Simulation summary

anticotunnite Li₂O, substitutional gold impurity at the lithium site (Au_Li) (4-fold site), sublattice concentration 1/32
functional: r2SCAN+D3(BJ)
substitution energy: 4.7 eV